Computed values

r2SCAN run on Lu3Mg2GaGe2O12 (I41/acd) finished: shear modulus = 87 GPa, Young's modulus = 221 GPa